Computed values

BiAsSb6Se12 [Pm] | PBE+D3(BJ) | volume 26.0 Å³ per atom